Computed values

B3LYP-D4/C-PCM with no outer waters run on [Rh(C₅H₇O₂)(H₂O)₄]²⁺ in aqueous solution, octahedral, singlet, ligand bound by 2 carbonyl O; ligand, in any protonation state: acetylacetonate finished: length of the O–H bond to the most positive H atom = 0.975 angstrom, zero-point energy = 569.2 kJ/mol, coordination number of Rh = 6
B3LYP-D4/C-PCM with no outer waters run on [Cu(C₆H₁₅NO₃)(H₂O)]²⁺ in aqueous solution, trigonal bipyramidal, doublet, ligand bound by 3 alcohol OH and 1 amine N, protonated at coordinated alcohol O ×3; ligand, in any protonation state: triethanolamine (remark: a structure keeps a stray imaginary mode) finished: length of the O–H bond to the most positive H atom = 0.973 angstrom, zero-point energy = 659.1 kJ/mol, coordination number of Cu = 5